Simulation summary

Calculations on Dy2GeBr2 [P-3m1] with r2SCAN+rVV10 yield an electron DOS effective mass of 1.0 m₀, an effective density of states in the conduction band at 300 K of 2.6e+19 cm^-3, a CB1–CB2 separation of 2.51 eV, a valence-band hole effective mass of 1.0 m₀, a mdh* of 2.3 m₀ and a NV (300 K) of 8.9e+19 cm^-3. Calculations on LiYbAlF6 [P-31c] with r2SCAN yield an asymmetry parameter of the electric field gradient at F of 0.42. With r2SCAN, we obtain for rhombohedral Sc4Ag2ZnGa [R-3m, rhombohedral] an electric field gradient Vzz at Ga of 0.06 ×10²¹ V/m², an asymmetry parameter of the electric field gradient at Ga of 0.00, a magnitude of CQ(Ga) of 0.256 MHz and a highest nuclear quadrupole resonance frequency of gallium of 0.128 MHz. Calculations on tetragonal LaRhIn5 [P4/mmm, tetragonal] with r2SCAN yield an unscreened free-electron (Drude) plasma energy of 4.76 eV, a lowest of the three principal unscreened plasma energies of 4.08 eV, a lowest-energy plasmon of 12.15 eV, a localized surface plasmon resonance quality factor −ε1/ε2 at 633 nm of 0.15, a solar-weighted absorptance of an optically thick sample of 38 % and a daylight transmission at 10 nm thickness of 20 %. Calculations on orthorhombic Y2AuGe [Amm2, orthorhombic] with r2SCAN yield a worst-axis resistivity scaling figure of merit ρ0 × λ of 59.2 ×10⁻¹⁶ Ω m². Calculations on monoclinic Y2Cu [C2/m, monoclinic] with r2SCAN yield a worst-axis resistivity scaling figure of merit ρ0 × λ of 44.0 ×10⁻¹⁶ Ω m² and a current spin polarisation P of -18 %. With r2SCAN, we obtain for orthorhombic Ta5Al2Sn [Fmmm, orthorhombic] a 5d orbital population per Ta atom (occupied states) of 4.1, an occupied Ta 5d band centre relative to EF of -2.12 eV, a 3p orbital population per Al atom (occupied states) of 2.4, an occupied Al 3p band centre relative to EF of -3.10 eV, a 5s orbital population per Sn atom (occupied states) of 1.2 and an occupied Sn 5s band centre relative to EF of -8.63 eV. Calculations on La6Pd2In [Immm] with r2SCAN yield a DOS at EF of 0.85 per eV per atom.